First-principles data

DFT (r2SCAN) run on orthorhombic KNOF2 (space group Pnma, No. 62) finished: number of electrons in occupied 3p states per K atom = 6.0, occupied K 3p band center relative to the valence band maximum = -9.56 eV, number of electrons in occupied 2p states per N atom = 2.5, occupied N 2p band center relative to the valence band maximum = -6.69 eV, number of electrons in occupied 2p states per O atom = 4.0, occupied O 2p band center relative to the valence band maximum = -6.91 eV
r²SCAN+U run on tetragonal SrGdCoO4 (space group I4mm, No. 107) finished: number of electrons in occupied 5d states per Gd atom = 1.2, occupied Gd 5d band center relative to the valence band maximum = -2.48 eV, number of electrons in occupied 4f states per Gd atom = 7.1, occupied Gd 4f band center relative to the valence band maximum = -2.90 eV, number of electrons in occupied 3d states per Co atom = 7.1, occupied Co 3d band center relative to the valence band maximum = -2.37 eV
r²SCAN+rVV10 shifted to the HSE06 gap run on orthorhombic KP5 (space group Pmc2_1, No. 26) finished: theoretical optical absorption onset relative to E_g = 0.08 eV, direct absorption onset at α = 10 μm⁻¹ = 2.70 eV, coefficient of direct absorption for 589 nm light = 2.5 per μm, η_max of an ideal 0.5 μm thick solar cell (direct transitions only) = 21.0 %
r²SCAN+rVV10 shifted to the HSE06 gap run on triclinic C11H10ClCuN3O2 (space group P-1, No. 2) finished: index of refraction at 589 nm along a principal axis tilted 26° from a = 1.56, refractive index at 589 nm at 50° to the c axis = 1.91, refractive index at 589 nm at 40° to the c axis = 2.06